DFT results

[Ag(S2O3)2]³⁻ dissolved in water (linear, singlet, ligand bound by 2 S; ligand, in any protonation state: thiosulfate) was studied in B3LYP-D4/C-PCM with 12 explicit outer waters, where its mean bond length from Ag to the ligand's S equals 2.401 Å, its number of hydrogen bonds donated to the outer waters equals 0.00 and its number of hydrogen bonds accepted from the outer waters equals 11.